cubic indium(III) oxide, substitutional Be on the In site, charge +1, spin 1, on the In site with 6 O at a mean 2.19 Å, about C1 symmetry, nucleus: O with 4 In at 2.16 to 2.29 Å, 2.62 Å from the atom with the most spin by HSE06 (remark: a lower, rearranged state exists) → oxygen-17 hyperfine interaction tensor eigenvalue closest to zero 0.40 MHz, ¹⁷O HFC principal value A_ii (second largest in magnitude) 0.59 MHz, principal component of A(¹⁷O) with the largest absolute value -25.1 MHz, core correction A_1c to the ¹⁷O Fermi-contact hyperfine coupling 7.32 MHz